Simulation summary

monoclinic ZrO₂, Nb on the Zr site complexed with a native O interstitial, charge 0, spin 1/2, about C1 symmetry, nucleus: O with 3 Zr at 2.04 to 2.18 Å, 2.56 Å from the atom with the most spin
functional: r2SCAN on HSE06 geometries
remark: this charge is never the stable one
¹⁷O quadrupolar coupling constant CQ: -0.76 MHz
atomic spin population (Voronoi partitioning): 0.034 electrons

ordered Hf₀.₅Zr₀.₅O₂ (space group Pc, no. 7), W on the Hf site complexed with H at an interstitial site, polar orthorhombic phase, Hf and Zr in alternate (001) planes, charge 0, spin 1/2, about C1 symmetry, nucleus: O with 1 W at 2.12 Å, 2 Zr at 2.16 to 2.30 Å and 1 Hf at 2.26 Å, 2.12 Å from the atom with the most spin
functional: DD-PBE0 on HSE06 geometries
remark: the sign means little, as η is near 1
¹⁷O quadrupolar coupling constant CQ: -1.88 MHz

hafnon (HfSiO₄), Si-on-Hf antisite complexed with H at an interstitial site, charge 0, spin 1/2, about C1 symmetry, nucleus: O with 2 Si at 1.66 to 1.68 Å and 1 Hf at 2.31 Å, 1.68 Å from the atom with the most spin
functional: r2SCAN on HSE06 geometries
remark: this charge is never the stable one
¹⁷O quadrupolar coupling constant CQ: -4.84 MHz
atomic spin population (Voronoi partitioning): 0.040 electrons

tetragonal SrTiO₃, Mg on the Ti site complexed with an O monovacancy, charge +1, spin 1/2, on the O site with 4 Sr and 2 Ti at a mean 2.49 Å, about C1 symmetry, nucleus: O with 2 Ti at 1.87 to 2.07 Å and 3 Sr at 2.60 to 3.04 Å, 2.69 Å from the atom with the most spin
functional: r2SCAN on HSE06 geometries
remark: this charge is never the stable one; some of the distortion may be the host's own
¹⁷O quadrupolar coupling constant CQ: -1.15 MHz
atomic spin population (Voronoi partitioning): 0.023 electrons